* aqueous cleavage of the Si-O bond of Si(CH3)3-OSiH3 (a cluster model of a low-k organosilicate) by H2O2 (keeping its O-O bond), extra explicit waters: 3, etchant: 1 M, mechanism: associative: ωB97M-V/SMD//B3LYP-D4 (remark: this method missed its lab check) electronic complexation energy (reactant complex minus separated reactants) -27.2 kJ/mol, TS1 electronic energy relative to infinitely separated reactants (Si-O bond forming, 2 H transfers) 75.5 kJ/mol, electronic energy ΔE of the addition intermediate referenced to the free reactants 73.9 kJ/mol, electronic energy of the second transition state (Si–O bond breaking with 2 hydrogen transfers) with respect to the isolated reactants 75.2 kJ/mol, electronic energy of the post-reaction complex with respect to the separated reactants -6.7 kJ/mol
* aqueous Ge–Si scission in a Ge(SiH₃)(OH)₂-SiH₃ cluster used to model SiGe (H2O as the attacking species, ethylenediamine as the promoter), extra explicit waters: 3, etchant: 1 M, mechanism: associative: ωB97M-V/SMD//B3LYP-D4 (remark: this method missed its lab check) electronic complexation energy (reactant complex minus separated reactants) -52.9 kJ/mol, electronic energy of the first transition state (Ge–O bond formation with hydrogen transfer) with respect to the isolated reactants -19.3 kJ/mol, electronic energy change from the separated reactants to the first intermediate (adduct) -28.7 kJ/mol, electronic energy of the second transition state (Ge–Si bond breaking) with respect to the isolated reactants 35.0 kJ/mol, electronic energy of the second intermediate (bond cleaved, new group on the central atom) relative to the separated reactants 19.5 kJ/mol, electronic energy of the third saddle point (H transfer) relative to the separated-reactant limit 36.9 kJ/mol
* oxidation of the Si–Ge bond in the SiGe cluster model SiH(SiH₃)₂-GeH₃ by HO₂⁻ in water, 3 additional explicit water molecules, 1 M etchant, stepwise oxidation: ωB97M-V/SMD//B3LYP-D4 (remark: this method missed its lab check) electronic complexation energy (reactant complex minus separated reactants) -34.4 kJ/mol, ΔE_elec of TS1 (Si-O formation) vs. separated reactants -24.8 kJ/mol, electronic energy ΔE of the addition intermediate referenced to the free reactants -40.9 kJ/mol, electronic energy of the second transition state relative to the separated reactants (Ge-O forms, Si-Ge breaks, O-O breaks and H transfer) -5.1 kJ/mol, electronic energy of the post-reaction complex with respect to the separated reactants -459.4 kJ/mol
* aqueous-phase B–O bond scission by OH⁻ in the borosilicate glass model cluster [B(OH)₃-OSiH₃]⁻, 3 extra explicit H2O, [etchant] = 1 M, dissociative mechanism: ωB97M-V/SMD//B3LYP-D4 (remark: this method missed its lab check; continuum solvation is poor at so high a charge) electronic complexation energy (reactant complex minus separated reactants) -39.6 kJ/mol, electronic energy of the first transition state relative to the separated reactants (B-O breaks) -6.4 kJ/mol, electronic energy of the intermediate relative to the separated reactants (with the bond broken and nothing in its place) -37.2 kJ/mol, second-transition-state electronic energy ΔE measured from the isolated reactants (B–O bond making) -3.5 kJ/mol, electronic energy of the post-reaction complex with respect to the separated reactants -63.4 kJ/mol
* cleavage of the Si–N bond of the silicon nitride cluster model Si(OH)₃-N(SiH₃)₂ by HF in aqueous solution, extra explicit waters: 3, etchant: 1 M, mechanism: associative: ωB97M-V/SMD//B3LYP-D4 (remark: this method missed its lab check) electronic complexation energy (reactant complex minus separated reactants) -36.5 kJ/mol, TS1 electronic energy relative to infinitely separated reactants (Si-F bond forming, 2 H transfers) -10.7 kJ/mol, electronic energy change from the separated reactants to the first intermediate (adduct) -34.4 kJ/mol, Eel(TS2, H transfer) − Eel(separated reactants) -8.9 kJ/mol, electronic energy of the addition intermediate Int2 relative to the separated-reactant asymptote -60.8 kJ/mol, electronic energy ΔE of the third TS (rupture of the Si–N bond) measured from the isolated reactants -57.1 kJ/mol
* the aqueous cleavage of the Si-O bond of SiH(OSiH3)2-OSiH3 (a cluster model of hydrogen silsesquioxane) by OH⁻, 3 further explicit waters, etchant at 1 mol/L, associative path: ωB97M-V/SMD//B3LYP-D4 (remark: this method missed its lab check) electronic complexation energy (reactant complex minus separated reactants) -30.8 kJ/mol, electronic energy of the first transition state (Si–O bond formation with hydrogen transfer) with respect to the isolated reactants -24.0 kJ/mol, electronic energy ΔE of the addition intermediate referenced to the free reactants -82.7 kJ/mol, electronic energy of the second transition state (Si–O bond breaking) with respect to the isolated reactants -54.4 kJ/mol, electronic energy of the post-reaction complex with respect to the separated reactants -81.1 kJ/mol
* bond-cleaving attack of HF, accompanied by H₃PO₄, on the Si–N bond of the Si3N4 cluster model Si(NH₂)₃-NHSiH₃ in water, reactants plus 3 explicit H2O, preformed etchant complex conc. 1 M, associative mechanism: ωB97M-V/SMD//B3LYP-D4 (remark: this method missed its lab check) electronic complexation energy (reactant complex minus separated reactants) -88.6 kJ/mol, electronic energy change from the separated reactants to the first intermediate (adduct) -176.3 kJ/mol, Eel(TS2, H transfer) − Eel(separated reactants) -162.0 kJ/mol, electronic energy of the addition intermediate Int2 relative to the separated-reactant asymptote -164.9 kJ/mol, electronic energy of the third transition state (formation of the Si–O bond) with respect to the isolated reactants -140.2 kJ/mol, ΔE(IM3, adduct) relative to separated reactants -181.7 kJ/mol
* aqueous cleavage of the Si-O bond of Si(OH)2-O in the ring Si(OH)2O(SiH2O)2 (a cluster model of strained SiO2) by acid hydrolysis with H3O⁺, extra explicit waters: 3, etchant: 1 M, mechanism: associative: ωB97M-V/SMD//B3LYP-D4 (remark: this method missed its lab check; probably too high, as the hydronium must stay beside the bond) electronic complexation energy (reactant complex minus separated reactants) -35.4 kJ/mol, ΔE_elec of TS1 (Si-O formation) vs. separated reactants -1.3 kJ/mol, electronic energy change from the separated reactants to the first intermediate (adduct) -5.8 kJ/mol, Eel(TS2, H transfer) − Eel(separated reactants) 27.8 kJ/mol, electronic energy of the addition intermediate Int2 relative to the separated-reactant asymptote 22.7 kJ/mol, electronic energy of transition state 3, where the silicon–oxygen bond breaks and hydrogen is transferred, relative to infinitely separated reactants 24.6 kJ/mol